Computed values

compound; system; theory; remark; result
substitutional Cl at the O site in low-density amorphous InGaZnO4 (ρ = 5.53 g/cm³); n-type limit (EF at the CBM), references ½Cl2 and ½O2; HSE06 (relaxed in HSE06); "a learned potential made the glass; not checked against measurements"; site-to-site standard deviation of the formation energy in charge state +1 0.55 eV
amorphous gallium zinc oxide (Ga:Zn = 1:2 in atomic ratio) with interstitial hydrogen; EF at the CBM, referenced to ½H2; r2SCAN; "a learned potential made the glass; not checked against measurements"; "site-to-site standard deviation of the formation energy in charge state +1 0.23 eV; RMS deviation of the formation energy from its site average (q = -1, q = -1 limited to hydride configurations) 0.27 eV"
an O vacancy in amorphous In-Ga-Zn oxide (In:Ga:Zn = 1:2:1); Fermi level at the conduction band minimum, against ½O2; HSE06; "a learned potential made the glass; not checked against measurements"; "site-to-site standard deviation of the formation energy in charge state +2 0.76 eV; site-to-site standard deviation of the formation energy in charge state 0 0.30 eV"
O vacancy occupied by two H in amorphous In-Ga-Zn oxide with In:Ga:Zn = 1:3:2; n-type limit (EF at the CBM), references ½O2 and ½H2; HSE06 (relaxed in HSE06); "a learned potential made the glass; not checked against measurements"; "site-to-site standard deviation of the formation energy in charge state +2 0.49 eV; site-to-site standard deviation of the formation energy in charge state 0 0.28 eV"
interstitial H in amorphous In-Zn oxide (In:Zn = 1:5); Fermi level at the conduction band minimum, against ½H2; HISS; "a learned potential made the glass; not checked against measurements"; "site-to-site standard deviation of the formation energy in charge state +1 0.21 eV; RMS deviation of the formation energy from its site average (q = -1, q = -1 limited to hydride configurations) 0.42 eV"
an O vacancy holding two H in amorphous In-Ga oxide (In:Ga = 3:1); Fermi level at the conduction band minimum, against ½O2 and ½H2; DD-PBE0; "a learned potential made the glass; not checked against measurements"; "site-to-site standard deviation of the formation energy in charge state +2 0.51 eV; site-to-site standard deviation of the formation energy in charge state 0 0.28 eV"
H interstitial in amorphous In-Ga-Zn-O (In:Ga:Zn = 3:1:2); EF at the CBM, referenced to ½H2; DD-PBE0; "a learned potential made the glass; not checked against measurements"; "site-to-site standard deviation of the formation energy in charge state +1 0.21 eV; RMS deviation of the formation energy from its site average (q = -1, q = -1 limited to hydride configurations) 0.33 eV"
substitutional Cl at the O site in a-InGaZnO with In:Ga:Zn = 2:1:1; n-type limit (EF at the CBM), references ½Cl2 and ½O2; HSE06; "a learned potential made the glass; not checked against measurements"; site-to-site standard deviation of the formation energy in charge state +1 0.49 eV